First-principles data

When a C atom (bonded to 2 H, N and C) of intact adsorbed HNEtMe on bare α-Al2O3(0001) (coverage 0.73 per nm²) is calculated with r2SCAN ΔSCF on r2SCAN+rVV10 geometries, the C 1s binding energy (referenced to the vacuum level of the adsorbate-free surface, calibrated to one measured line) is 291.65 eV.
We ran PBEsol ΔSCF on r2SCAN+rVV10 geometries on a C atom (in C9H24HfN3; bonded to 2 H, N and C; one of 3 alike) of the adsorbed product of the step O-H* + Hf(NEtMe)4 → O-Hf(NEtMe)3* + HNEtMe on hydroxylated hexagonal La₂O₃(0001) surface at a coverage of 10.0 OH nm⁻² (surface coverage 0.83 nm⁻²) (remark: its lab check passed, but had no case like this; one of several forms of this termination; the surface is metastable, as it has a lower form; the product may have lower forms; a little less sure, as it converged slowly) and found that its C 1s binding energy (referenced to the vacuum level of the adsorbate-free surface, calibrated to one measured line) is 289.36 eV.
When a C atom (bonded to O and Ru; one of 2 alike) of intact adsorbed RuCpEt(CO)2 on hydroxylated monoclinic HfO₂(-111) surface (2.3 terminal OH/nm², 2.3 bridging OH/nm²) (surface coverage 0.76 nm⁻²) is calculated with PBEsol ΔSCF on r2SCAN+rVV10 geometries (remark: its lab check passed, but had no case like this), the C 1s binding energy (referenced to the vacuum level of the adsorbate-free surface, calibrated to one measured line) is 292.59 eV.
We ran HSE06 ΔSCF on r2SCAN+rVV10 geometries on a C atom (in C4F5; bonded to 2 F and 2 C) of reacted octafluorocyclobutane (split into C4F5 (on N and Si) and 3 × F (on Si)) on β-Si₃N₄ (0001) surface without adsorbates (surface coverage 0.67 nm⁻²) (remark: its lab check passed, but had no case like this; the surface is metastable, as it has a lower form; other products may be lower; less sure, as electrons probably drifted into a level that the hole pulls down) and found that its C 1s binding energy (referenced to the vacuum level of the adsorbate-free surface, calibrated to one measured line) is 295.87 eV.
When a C atom (in a molecule with no bond to the surface; bonded to 3 H and C) of intact adsorbed HNEtMe on silanol-terminated SiO₂ (α-cristobalite, (101) face) with 4.9 single ≡Si–OH sites per nm² (surface coverage 0.61 nm⁻²) is calculated with PBEsol ΔSCF on r2SCAN+rVV10 geometries (remark: its lab check passed, but had no case like this; at best metastable, as a reacted form is lower), the C 1s binding energy (referenced to the vacuum level of the adsorbate-free surface, calibrated to one measured line) is 290.32 eV.
We ran r2SCAN ΔSCF on r2SCAN+rVV10 geometries on a C atom (bonded to 2 H, N and C; one of 4 alike) of intact adsorbed Zr(NEtMe)4 on OH-terminated m-ZrO₂(-111) (4.5 bridging OH nm⁻²) (surface coverage 0.75 nm⁻²) (remark: its lab check passed, but had no case like this; a bond of the surface opens) and found that its C 1s binding energy (referenced to the vacuum level of the adsorbate-free surface, calibrated to one measured line) is 289.87 eV.
When a C atom (in C2H5S; bonded to 2 H, C and S) of reacted EtSH (split into C2H5S (on Si) and H (on C)) on 4H-SiC (11-20), clean (surface coverage 0.93 nm⁻²) is calculated with PBEsol ΔSCF on r2SCAN+rVV10 geometries (remark: its lab check passed, but had no case like this; other products may be lower), the C 1s binding energy (referenced to the vacuum level of the adsorbate-free surface, calibrated to one measured line) is 290.12 eV and the C 1s BE shift from the substrate signal is 2.02 eV.
When a C atom (bonded to 3 H and C; one of 8 alike) of intact adsorbed Ta(NtBu)(NEt2)3 on bare Mo(110) (coverage 0.65 per nm²) is calculated with r2SCAN ΔSCF on r2SCAN+rVV10 geometries (remark: its lab check passed, but had no case like this; the hole is probably overscreened in this small cell; a charge-transfer final state, so the main line may lie higher), the C 1s core-level binding energy relative to E_F (calibrated against one experimental peak) is 285.37 eV.
We ran PBEsol ΔSCF on r2SCAN+rVV10 geometries on a C atom (in a molecule with no bond to the surface; bonded to 3 F and C) of intact adsorbed CF3COOH on dimerized Si(100) (2×1) fully covered by OH/H pairs, one per dimer, with the OH groups in line along one side of the row (surface coverage 0.85 nm⁻²) (remark: the surface is metastable, as it has a lower form; at best metastable, as a reacted form is lower; less sure, as electrons probably drifted into a level that the hole pulls down) and found that its C 1s binding energy (referenced to the vacuum level of the adsorbate-free surface, calibrated to one measured line) is 297.24 eV.
We ran r2SCAN ΔSCF on r2SCAN+rVV10 geometries on a C atom (in C10H24N3W; bonded to N and 3 C; one of 2 alike) of reacted W(NtBu)2(NMe2)2 (split into C10H24N3W (on Al and N) and C2H6N (on Al)) on bare AlN (10-10) substrate (surface coverage 0.59 nm⁻²) (remark: its lab check passed, but had no case like this; other products may be lower) and found that its C 1s binding energy (referenced to the vacuum level of the adsorbate-free surface, calibrated to one measured line) is 291.25 eV.
When a C atom (in C2H6Ga; bonded to 3 H and Ga) of the adsorbed product of the step GaMe3 → GaMe2* + Me* on clean (110) surface of tungsten (surface coverage 0.88 nm⁻²) is calculated with r2SCAN ΔSCF on r2SCAN+rVV10 geometries (remark: its lab check passed, but had no case like this; the product may have lower forms), the C 1s core-level binding energy relative to E_F (calibrated against one experimental peak) is 283.42 eV.
When a C atom (bonded to N and 3 C; one of 2 alike) of intact adsorbed SiH2(NHtBu)2 on 0.25 ML O(hcp)/Ru(0001)-(2×2) (surface coverage 0.57 nm⁻²) is calculated with PBEsol ΔSCF on r2SCAN+rVV10 geometries (remark: its lab check passed, but had no case like this; at best metastable, as a reacted form is lower), the C 1s core-level binding energy relative to E_F (calibrated against one experimental peak) is 285.79 eV.
We ran RPBE ΔSCF on r2SCAN+rVV10 geometries on a C atom (bonded to H, O and 2 C; C-O 1.44 Å, C-C 1.51 Å; one of 3 alike) of intact adsorbed Ti(OiPr)4 on clean (111) surface of copper (surface coverage 0.67 nm⁻²) (remark: its lab check passed, but had no case like this) and found that its C 1s core-level binding energy relative to E_F (calibrated against one experimental peak) is 286.39 eV.
When a C atom (bonded to 2 O and C, and to Ta of the surface) of intact adsorbed acetic acid on clean (110) surface of tantalum (surface coverage 0.81 nm⁻²) is calculated with RPBE ΔSCF on r2SCAN+rVV10 geometries (remark: at best metastable, as a reacted form is lower), the C 1s core-level binding energy relative to E_F (calibrated against one experimental peak) is 287.05 eV.
When a C atom (bonded to 3 H and N; C-N 1.44 Å) of intact adsorbed Al(NMe2)3 on clean (111) surface of iridium (surface coverage 0.98 nm⁻²) is calculated with r2SCAN ΔSCF on r2SCAN+rVV10 geometries (remark: its lab check passed, but had no case like this), the C 1s core-level binding energy relative to E_F (calibrated against one experimental peak) is 284.66 eV.
When a C atom (in C2H5; bonded to 2 H and C, and to Zn of the surface) of reacted GaEt3 (split into C4H10Ga (on O) and C2H5 (on Zn)) on (0001)-oriented wurtzite-phase ZnO, surface-hydroxylated to 5.6 bridging OH groups/nm² (surface coverage 0.92 nm⁻²) is calculated with r2SCAN ΔSCF on r2SCAN+rVV10 geometries (remark: its lab check passed, but had no case like this; the slab has an unscreened polarization field; the slab's own field lowers the top's lines by roughly 0.2 eV against the substrate's; other products may be lower), the C 1s binding energy (referenced to the vacuum level of the adsorbate-free surface, calibrated to one measured line) is 286.24 eV.
We ran HSE06 ΔSCF on r2SCAN+rVV10 geometries on a C atom (in C3H9Si; bonded to 3 H and Si; C-Si 1.86 Å; one of 2 alike) of reacted SiMe3Cl (split into C3H9Si (on O) and Cl (on Ti)) on bare rutile-phase TiO₂ (110) substrate (surface coverage 0.87 nm⁻²) (remark: its lab check passed, but had no case like this; other products may be lower) and found that its C 1s binding energy (referenced to the vacuum level of the adsorbate-free surface, calibrated to one measured line) is 289.18 eV.